DFT results

* monoclinic NiCu (space group No. 12), strained +2.4% in shear between [001] and [010]: GGA-PBE mean distance to the nearest neighbour 2.475 Å, shortest distance from Cu to its first shell of neighbours 2.486 Å, longest distance from Cu to its first shell of neighbours 2.580 Å
* SrAs2O6 (space group P-31m), on the lattice of CaAs2O6: GGA-PBE mean distance to the nearest neighbour 1.918 Å, mean distance from the Sr site to its 6 nearest neighbours 2.439 Å
* tetragonal CuGaBTe$_4$ (space group No. 82), under uniaxial strain of -3% in the [001] direction, other dimensions fixed: GGA-PBE mean distance to the nearest neighbour 2.381 Å, shortest distance from Te to its first shell of neighbours 2.289 Å, longest distance from Te to its first shell of neighbours 2.652 Å
* tetragonal PbSrZr$_2$O$_6$ (space group No. 123), lattice parameters set to CaSrZr$_2$O$_6$ values: GGA-PBEsol mean distance to the nearest neighbour 2.224 Å, mean distance from the Pb site to its 12 nearest neighbours 2.936 Å
* CoNiSe2 (space group P-3m1), +2% biaxial strain in the (0001) plane, other dimensions held: GGA-PBEsol mean distance to the nearest neighbour 2.462 Å, shortest distance from Co to its first shell of neighbours 2.444 Å, longest distance from Co to its first shell of neighbours 2.542 Å
* hexagonal CeIrAs (space group No. 194), lattice parameters set to CeNiAs values: GGA-PBEsol mean distance to the nearest neighbour 2.573 Å, mean distance from the Ir site to its 3 nearest neighbours 2.334 Å
* Th3B2C3 (space group P2/m), +2% uniaxial strain along [001], other dimensions held: r²SCAN mean distance to the nearest neighbour 2.079 Å, shortest distance from Th to its first shell of neighbours 2.571 Å, longest distance from Th to its first shell of neighbours 3.110 Å
* Re3Co3Pt2 (space group P-6m2), +0.75% shear strain between [11-20] and [0001]: GGA-PBEsol mean distance to the nearest neighbour 2.572 Å, shortest distance from Pt to its first shell of neighbours 2.606 Å, longest distance from Pt to its first shell of neighbours 2.693 Å